Ag₂ZnGeTe₄(102) slab (space group I4̄, #82) | r2SCAN+rVV10 (remark: a learned potential puts a cut that couldn't be used 0.06 J/m² lower) | electron affinity at the semilocal level: 4.70 eV | VBM depth below vacuum (semi-local functional): 5.13 eV
Sc₃P₂Se (space group P3̄m1, #164) | r2SCAN | bulk elastic modulus: 97 GPa
SrCa₃Hf₄O₁₂(010) slab (space group Pm, #6) | HSE06, as a correction to r2SCAN+rVV10 (remark: from the mean of two faces 1.8 eV apart) | IP (HSE06): 6.11 eV | hybrid-functional (HSE06) electron affinity at the most stable facet: 0.02 eV
ZnBe₂Se₃ (space group Cc, #9) | G₀W₀@r2SCAN | offset of the lowest direct bandgap above the fundamental bandgap in one-shot GW before excitonic corrections: 0.27 eV
In₃VO₆ (space group Ia3̄, #206), ion: H, by: interstitial, directions: 3 | r2SCAN+U (on a learned potential's structures, which DFT didn't relax again where its forces were small, with any size correction from that potential's own relaxations) | 3D percolation barrier for interstitial H migration: 0.684 eV
CsAgTeS₃ (space group P2₁3, #198) | r2SCAN+rVV10 | enthalpy of formation: -0.49 eV per atom
Ni7MnO16 (space group P-3m1) | r2SCAN+U+rVV10 | cell volume per atom: 9.7 Å3/atom
NaPr(CO3)2 (space group Pmc21) | r2SCAN | enthalpy of formation: -2.29 eV per atom